Simulation summary

When LaCo$_3$CuC in No. 191 is calculated with HSE06, the density of states N(E) averaged over approximately E$_F$ ± 0.4 eV is 0.351 states/eV per atom.
When Y$_4$C$_5$ in No. 55 is calculated with PBEsol, the density of states N(E) averaged over approximately E$_F$ ± 0.4 eV is 0.362 states/eV per atom.
When In substituting for Ir in BaIrRhCu in R3m (1 in 8) is calculated with r2SCAN, the density of states N(E) averaged over approximately E$_F$ ± 0.4 eV is 0.596 states/eV per atom, the spin polarization near the Fermi level is -26.51 % and the maximum local spin moment is 0.616 μ_B.
We ran r2SCAN on Y3Al4Ge2 in P31m and found that its density of states N(E) averaged over approximately E$_F$ ± 0.4 eV is 0.387 states/eV per atom.
When CaY$_2$Ag$_6$ in No. 191 is calculated with r2SCAN, the density of states N(E) averaged over approximately E$_F$ ± 0.4 eV is 0.567 states/eV per atom.
When NbWCr$_2$ in No. 123 is calculated with BEEF-vdW, the density of states N(E) averaged over approximately E$_F$ ± 0.4 eV is 0.661 states/eV per atom.
We ran r2SCAN on Cd substituting for Ga in Nb5GaSb2 in C2/c (1 in 4) and found that its density of states N(E) averaged over approximately E$_F$ ± 0.4 eV is 0.537 states/eV per atom.
We ran HSE06 on CaCu$_2$GaGe in No. 44 and found that its density of states N(E) averaged over approximately E$_F$ ± 0.4 eV is 0.294 states/eV per atom.
When strontium-site potassium in BaSrMgTaO$_6$ in No. 216 (1 in 4) is calculated with SCAN+rVV10, the density of states N(E) averaged over approximately E$_F$ ± 0.4 eV is 0.741 states/eV per atom.
We ran OFR2 on aluminum-site bismuth (next to 10 Al and 2 Mo) in MoAl$_5$ in No. 167 (2.5% Bi) and found that its density of states N(E) averaged over approximately E$_F$ ± 0.4 eV is 0.312 states/eV per atom.
When Ba$_2$Zn$_3$TlSn$_4$ in No. 115 is calculated with SOGGA11 (remark: doubtful), the density of states N(E) averaged over approximately E$_F$ ± 0.4 eV is 0.283 states/eV per atom.
When Pt substituting for Au (14-fold site) in Mg4Au3Cu in R-3m (1 in 12) is calculated with WC, the density of states N(E) averaged over approximately E$_F$ ± 0.4 eV is 0.274 states/eV per atom.
We ran HSE06 on a neutral zinc vacancy (next to 4 Ir, 1 Sr and 5 Zn) in SrIr$_5$Zn$_7$ in No. 5 (26-atom cell) and found that its density of states N(E) averaged over approximately E$_F$ ± 0.4 eV is 0.378 states/eV per atom.
We ran MGGAC on 1T-PdTe$_2$ and found that its density of states N(E) averaged over approximately E$_F$ ± 0.4 eV is 0.443 states/eV per atom.
When CaPt$_4$Ge$_2$ in No. 136 is calculated with r²SCAN+SOC, the density of states N(E) averaged over approximately E$_F$ ± 0.4 eV is 0.401 states/eV per atom.
We ran r2SCAN on a neutral aluminum vacancy (3-fold site) in In$_3$Al$_2$N$_3$As$_2$ in No. 8 (30-atom cell) and found that its density of states N(E) averaged over approximately E$_F$ ± 0.4 eV is 0.278 states/eV per atom.
When lanthanum-site barium (15-fold site) in La$_2$Zn$_5$Sn in No. 11 (1 in 8) is calculated with HSE06, the density of states N(E) averaged over approximately E$_F$ ± 0.4 eV is 0.399 states/eV per atom.
We ran WC on PtNi3Si2 in P4mm and found that its density of states N(E) averaged over approximately E$_F$ ± 0.4 eV is 0.248 states/eV per atom.
We ran HSE06 on a neutral Ga vacancy (5-fold site) in Sr3Pt4Ga7 in P-1 (28-atom cell) and found that its density of states N(E) averaged over approximately E$_F$ ± 0.4 eV is 0.348 states/eV per atom.
When a neutral tungsten vacancy in WRh$_6$Sn in No. 123 (32-atom cell) is calculated with HSE06, the density of states N(E) averaged over approximately E$_F$ ± 0.4 eV is 0.533 states/eV per atom.
We ran rev-vdW-DF2 on iodine-site chlorine (site 2 of 3) in La$_6$Ge$_3$I$_5$ in No. 2 (1 in 10) and found that its density of states N(E) averaged over approximately E$_F$ ± 0.4 eV is 0.254 states/eV per atom.
We ran r²SCAN+SOC on a neutral Y vacancy in YPt2Pd in P4/mmm (32-atom cell) and found that its density of states N(E) averaged over approximately E$_F$ ± 0.4 eV is 0.787 states/eV per atom.
When Zn substituting for Ag (5-fold site) in BaAg3Sn in I4mm (1 in 15) is calculated with HSE06 (remark: doubtful: the average over energy may be far from the value at the Fermi level itself, and can even change the other way), the density of states N(E) averaged over approximately E$_F$ ± 0.4 eV is 0.326 states/eV per atom.
We ran r2SCAN on silicon-site lead (4-fold site) in CaNiSi$_2$ in No. 15 (1 in 16) and found that its density of states N(E) averaged over approximately E$_F$ ± 0.4 eV is 0.394 states/eV per atom.
When a neutral C interstitial in W3MoCu2Al10 in P4/mmm (32-atom cell) is calculated with r2SCAN, the density of states N(E) averaged over approximately E$_F$ ± 0.4 eV is 0.216 states/eV per atom.
When magnesium-site manganese in MgTaPd$_6$ in No. 123 (1 in 4) is calculated with PBEsol, the density of states N(E) averaged over approximately E$_F$ ± 0.4 eV is 0.521 states/eV per atom, the spin polarization near the Fermi level is 8.05 %, the total spin magnetic moment of the cell is 4.131 μ_B and the maximum local spin moment is 3.989 μ_B.
We ran LDA on selenium-site sulfur (site 3 of 4) in Mn$_3$Se$_4$Te$_2$ in No. 156 (1 in 16) and found that its density of states N(E) averaged over approximately E$_F$ ± 0.4 eV is 0.491 states/eV per atom, its spin polarization near the Fermi level is 26.97 %, its total spin magnetic moment of the cell is 36.66 μ_B and its maximum local spin moment is 3.611 μ_B.
When Sr$_3$Al$_2$Sn$_4$ in No. 12 is calculated with MS1, the density of states N(E) averaged over approximately E$_F$ ± 0.4 eV is 0.195 states/eV per atom.
We ran mBEEF on nickel-site palladium (4-fold site) in Ca$_2$Ni$_3$GaSi$_4$ in No. 21 (1 in 9) and found that its density of states N(E) averaged over approximately E$_F$ ± 0.4 eV is 0.368 states/eV per atom.
We ran WC on niobium-site tantalum in Cs$_2$NaNbOF$_5$ in No. 107 (1 in 4) and found that its density of states N(E) averaged over approximately E$_F$ ± 0.4 eV is 0.295 states/eV per atom.
When shandite-type Pd$_3$Tl$_2$S$_2$ is calculated with HSE12, the density of states N(E) averaged over approximately E$_F$ ± 0.4 eV is 0.352 states/eV per atom.
We ran OFR2 on NiCo$_3$ in No. 221 and found that its density of states N(E) averaged over approximately E$_F$ ± 0.4 eV is 0.967 states/eV per atom, its spin polarization near the Fermi level is -67.65 % and its maximum local spin moment is 1.702 μ_B.